r²SCAN with half a core hole run on amorphous-phase InGaZnO₄, O atom (of a hydroxyl; neighbours Zn at 2.07 Å (which has 5 O), Zn at 2.09 Å (5 O), In at 2.26 Å (7 O); H at 0.988 Å; 0.99 Å from the defect) at interstitial H (charge +1; as a hydroxyl; nearest metals Zn at 2.2 Å, Zn at 2.4 Å, Zn at 2.7 Å, In at 2.7 Å and In at 2.9 Å), broadening = 1 eV, energy calibrated to expt. ZnO peak (remark: such values missed their lab check; a learned potential made the glass) finished: X-ray absorption onset E_onset at the O K edge (0.25 Mb criterion) = 533.97 eV, center of gravity of the O K-edge absorption from 528 to 548 eV = 540.48 eV, energy of the absorption maximum in the single-peaked O K-edge spectrum = 539.8 eV